DFT results

At the transition-state theory on r²SCAN+rVV10 level, the reaction O-H* + SiMe3(NMe2) → O-SiMe3* + HNMe2 (SiMe3(NMe2) = (dimethylamino)trimethylsilane) on a-InGaZnO4 (6.9 OH/nm²) (1.16 nm² cell, gas at 10 Pa) (remark: this method missed its lab check on sticking probabilities; one patch of a glass that a learned potential made; the slab has a lower form) shows a log10 of the net turnover frequency in s⁻¹ at 150 °C, neglecting competing reactions of 1.5, a log10 of the net turnover frequency in s⁻¹ at 250 °C, neglecting competing reactions of 0.7, a log10 of the net turnover frequency in s⁻¹ at 350 °C, neglecting competing reactions of 0.2 and a log10 of the net turnover frequency in s⁻¹ at 450 °C, neglecting competing reactions of -0.2.